DFT results

MACE-MPA-0+D3(BJ) (machine-learned potential) predicts that Cd_Sc (6-fold site) in ScGaO3 in Cm (substituted fraction x = 1/6) has a ΔE_sub of 6.46 eV.
PET-OMat-S (machine-learned potential) predicts that Ta substituting for Ti in anatase TiO2 in I41/amd (1 in 10) has a ΔE_sub of 0.41 eV.
DFT (LDA) predicts that S substituting for N (next to 1 Si) in ZnSiN2 in R3m (1 in 14) (remark: doubtful: it includes the strain energy of another functional's geometry) has a ΔE_sub of 2.49 eV.
PBE+D3(BJ) gives H_O in inverse perovskite Ca3SnO (substituted fraction x = 1/7) (remark: doubtful: it includes the strain energy of another functional's geometry) a ΔE_sub of 6.13 eV.
DFT-PBEsol gives Ga_Sn in SnGe7 in R3m (substituted fraction x = 1/4) a ΔE_sub of -0.22 eV.
DFT-PBEsol predicts that Nb_Sn (site 1 of 2) in a sheet of TaSn3Se8 (substituted fraction x = 1/6) has a ΔE_sub of -1.50 eV.
MACE-MPA-0 (machine-learned potential) gives Li_Au (next to 8 Cu and 4 Pd) in PdAu2Cu5 in P4/mmm (substituted fraction x = 1/8) a ΔE_sub of -0.35 eV.
MACE-MPA-0+D3(BJ) (machine-learned potential) gives Zn_Al (site 2 of 2) in GaAlO3 in R3 (substituted fraction x = 1/8) a ΔE_sub of 4.91 eV.
DFT (r2SCAN) gives B_C in carbon (C) in Fmmm (substituted fraction x = 1/64) (remark: doubtful: it includes the strain energy of another functional's geometry) a ΔE_sub of 0.90 eV.
vdW-DF2 gives K_Ba in Ba2LaCu3O6 in P4/mmm (substituted fraction x = 1/4) a ΔE_sub of 3.40 eV.
PET-OMat-S (machine-learned potential) gives Bi_Ge in Ca3GeO in Imma (substituted fraction x = 1/6) a ΔE_sub of -0.23 eV.
DFT-PBEsol gives Ga substituting for Si (site 4 of 5) in Sn3Si5 in P3m1 (1 in 20) a ΔE_sub of -0.02 eV.